Calculated properties

BrTe2ThTl(0 0 1) surface (space group P2_1/m), 9.1 Å slab | r2SCAN | surface energy σ: 0.11 J/m²